Simulation summary

The band of the antisymmetric C-H stretch of CH3 bonded to C (2 modes per cell) at the reacting site after the step O-H* + Ru(EtCp)(dmpd) → O-Ru(EtCp)* + Hdmpd (dmpd = 2,4-dimethylpentadienyl) on hydroxylated m-HfO2(-111) with 2.3 terminal and 2.3 bridging OH groups per nm² (simulation cell of 1.3 nm²) was studied in r2SCAN+rVV10 (remark: the product may have lower forms), where its mean length of the stretching bonds equals 1.093 Å and its Cartesian force constant between the bond's two atoms (along the bond) equals 30.0 eV/Å². an unsupported 6-cation-layer Hf0.5Zr0.5O2 (101) slab cleaved from the tetragonal P42/nmc phase (indexed on a 3.6 × 3.6 × 5.2 Å cell, Hf and Zr in alternate planes, 1×2 cell, bare, doped with 2 La for Hf and 1 O vacancy per 90 Å² cell, dopants in the second cation layer at the face with the lower vacuum level before doping) was studied in PBEsol on r2SCAN+rVV10 geometries (remark: the same calculation in r2SCAN+rVV10 missed its lab check; the doped film is only metastable with the dopants in the middle), where its segregation energy from the film's middle (negative if favorable) equals -0.562 eV per La. Within r2SCAN ΔSCF, a Zn atom (neighbours O at 1.94, 1.96 and 2.05 Å; H at 1.66 Å; nearest metal Ga at 2.91 Å; 1.66 Å from the defect) at an O vacancy holding one H (charge +1; as H on metal; the missing O was bonded to 1 In and 2 Zn; nearest metals Zn at 1.9 Å, In at 1.9 Å, Zn at 1.9 Å, Ga at 3.5 Å and Ga at 3.7 Å) in amorphous In-Ga-Zn oxide (In:Ga:Zn = 1:2:1) (remark: not checked against measurements; a learned potential made the glass; includes a lasting rearrangement of the glass; without the cell's charged background, about 0.2 eV higher per unit of positive charge) is found to have a core-level Zn 2p binding-energy shift (relative to its element's mean in the defect-free film) of 0.56 eV. A free-standing 0.72 nm thick (100) film of Ta2Si (I4/mcm) (7 atomic layers, both faces Si-terminated, 300 K, current along [010]) was studied in RPBE on rescaled r2SCAN geometries (remark: not checked against measurements), where its ballistic conductance per width equals 4.28 G₀/nm, its ballistic conductance per cross-sectional area equals 0.456 ×10¹⁵ S/m², its ratio to the bulk's ballistic conductance per area equals 1.14 and its ratio to the bulk's conductivity (at the same constant relaxation time) equals 1.05. Within r2SCAN+rVV10 on rescaled r2SCAN geometries, S bound to the Ta vacancy in tantalum carbide (Fm-3m, No. 225) (S at Ta vacancy, 5 Ta and 6 C neighbours, host C displaced off lattice sites, vacancy formation included, S2 gas and elemental Ta references) (remark: not checked against measurements) is found to have a solution energy (without zero-point energy) of 5.53 eV and a solution energy (with zero-point energy from r2SCAN) of 5.57 eV. Sb_3/O-TiN(111) (full O layer on the next N sites) (before reaction with the surface) was studied in RPBE (remark: the same calculation in r2SCAN+rVV10 missed its lab check; an idealized termination), where its energy of the heaped or upright form less the flat-lying form equals 1.26 eV. Within r2SCAN with HSE06 band edges, interstitial Au in ferroelectric LiTaO3 (R3c) (remark: a lower state may be missing; spin-orbit coupling matters here, and is left out; less sure for a partly filled d or f shell; a charge may not be stable; the host's gap is unsure; the guest may have taken a host atom's site) is found to have a transition level above valence band (+3/+2) of 2.14 eV, a transition level below conduction band (+3/+2) of 3.30 eV, a transition level above valence band (+2/+1) of 2.20 eV and a transition level below conduction band (+2/+1) of 3.23 eV. Within HSE06 at r2SCAN's lattice, La on Hf's site next to P on Si's site in HfSiO4 (I41/amd) (charge -2, C1 symmetry, atom: the defect's P, with 3 O and 1 Si as neighbours) is found to have a single-atom (Einstein) wavenumber (stiffest axis, with all other atoms held) of 755 cm-1.